compound; case; theory; remark; mean Born effective charge of F along a [e]; mean Born effective charge of F along b [e]; mean Born effective charge of F along c [e]
SrHfO₃ (perovskite, 8 f.u. cell, 1 In in place of Hf, 1 F in place of O); minimum-energy configuration among those sampled, fully optimized, P1 symmetry, a ≤ b ≤ c in pseudocubic notation; PBEsol on r²SCAN+rVV10 geometries; not checked against measurements; -1.33; -1.23; -2.30